Computed values

According to HSE06, ZnMg5Se4Te2 (P3m1) has an energy of formation of -1.17 eV per atom.
According to MS-PBEl, W3C (Pnma) (remark: doubtful: it includes the strain energy of another functional's geometry) has an energy of formation of 0.18 eV per atom.
According to OFR2, Ta3WSeTe7 (R3m) (remark: doubtful: it includes the strain energy of another functional's geometry) has an energy of formation of -0.33 eV per atom.
According to MACE-MPA-0 (machine-learned potential), MnFe4 (C2/m) has an energy of formation of 0.05 eV per atom.
According to rMS-RPBEl, GeSnSTe (P21/m) (remark: doubtful: it includes the strain energy of another functional's geometry) has an energy of formation of -0.14 eV per atom.
At the LAK level, Sc2Rh6B (Fm-3m) (remark: doubtful: it includes the strain energy of another functional's geometry) shows an energy of formation of -0.77 eV per atom.
At the LAK level, LiFeO3 (R-3) (remark: doubtful: it includes the strain energy of another functional's geometry) shows an energy of formation of -1.60 eV per atom.
According to MACE-MPA-0 (machine-learned potential), Ti2MoCoIr2Si3 (Amm2) has an energy of formation of -0.80 eV per atom.
According to PET-MAD-S 1.6 (machine-learned potential), Sc3IrRhSn (I4/mmm) has an energy of formation of -0.93 eV per atom.
According to MS0, WTiMoS6 (P3m1) (remark: doubtful: it includes the strain energy of another functional's geometry) has an energy of formation of -0.93 eV per atom.
According to GGA-PBEsol, TaWMo4RuIr (Pmm2) has an energy of formation of -0.08 eV per atom.
At the optB88-vdW level, HfZrTiN3 (P21/m) (remark: doubtful: it includes the strain energy of another functional's geometry) shows an energy of formation of -2.02 eV per atom.
At the HSE06 level, La2AuCdSi2 (P-6m2) (remark: doubtful: it includes the strain energy of another functional's geometry) shows an energy of formation of -0.73 eV per atom.
According to LDA, C20H13Br2N (P-1) (remark: doubtful: it includes the strain energy of another functional's geometry) has an energy of formation of -0.02 eV per atom.
At the GGA-PBEsol level, BaTa7O9 (P4/mmm) shows an energy of formation of -2.37 eV per atom.
At the r²SCAN level, RbKP6 (P4/nbm) shows an energy of formation of 0.01 eV per atom.
According to HSE06, RbLiCrO4 (P63) has an energy of formation of -1.88 eV per atom.
At the LDA level, Pb5Sn2Te7 (Immm) (remark: doubtful: it includes the strain energy of another functional's geometry) shows an energy of formation of -0.35 eV per atom.
According to GGA-PBEsol, ScTiCu4 (P4/mmm) has an energy of formation of -0.19 eV per atom.
At the r²SCAN level, Hf4ScGaN2 (P-6m2) shows an energy of formation of -1.14 eV per atom.
According to SCAN+rVV10, CaLaAuCu (F-43m) has an energy of formation of -0.58 eV per atom.
According to LDA, Ni2AuIn2 (P3m1) (remark: doubtful: it includes the strain energy of another functional's geometry) has an energy of formation of -0.20 eV per atom.
According to PET-OMat-S (machine-learned potential), YbCu2 (Fd-3m) has an energy of formation of -0.26 eV per atom.
According to r²SCAN, In5B2P5As2 (Imm2) has an energy of formation of -0.05 eV per atom.
According to r²SCAN+SOC, Ca6SnSiNF (F-43m) has an energy of formation of -1.34 eV per atom.
According to SCAN+rVV10, TcAuF6 (R-3) (remark: doubtful: it includes the strain energy of another functional's geometry) has an energy of formation of -1.69 eV per atom.
According to GGA-PBEsol, Ti3Ni3PtP4 (Cm) has an energy of formation of -0.82 eV per atom.
According to r²SCAN, Ba8InN4 (R-3m) (remark: doubtful) has an energy of formation of -0.55 eV per atom.
According to HSE06, VMoNi8 (P4/m) has an energy of formation of 0.04 eV per atom.
According to GGA-PBEsol, TiNi2Pt (P4/mmm) has an energy of formation of -0.68 eV per atom.
At the optB86b-vdW level, TiFePd2 (I4/mmm) shows an energy of formation of -0.41 eV per atom.
At the GGA-PBEsol level, Fe2Au5Si (Pbam) (remark: not the ground state) shows an energy of formation of 0.17 eV per atom.